DFT results

PH$_{3}$ adsorbate on the clean (10-10) surface of ruthenium, intact molecule, surface coverage 1.09 nm^-2 | r²SCAN+rVV10 (remark: at best metastable, as a reacted form is lower in r2SCAN+rVV10) | shortest P_ads–Ru_surf bond distance: 2.27 Å | largest Δr(P–H) upon adsorption: -0.004 Å